First-principles data

Si occupying a Ru site at the coincidence-site-lattice Σ7 (321)[-111] symmetric tilt boundary in CsCl-type RuAl (substituting for Ru 2.1 Å from the boundary plane, one solute atom per 1.00 nm²) was studied in DFT-r2SCAN (remark: not checked against measurements), where its E_seg relative to a substitutional site in bulk RuAl (negative if bound) equals -0.83 eV. Co in place of Ru at the RuAl(110) / TiN(111) (Ti-terminated) coincidence interface (substituting on the most compressed Ru site, one solute atom per 1.64 nm², matched at 13:21 surface cells, rotated by 11.3°, TiN strained by 1.7% and -1.2%) was studied in DFT-r2SCAN (remark: not checked against measurements; an idealized interface, with no sites tried inside the TiN), where its E_seg relative to a substitutional site in bulk RuAl (negative if bound) equals -0.08 eV.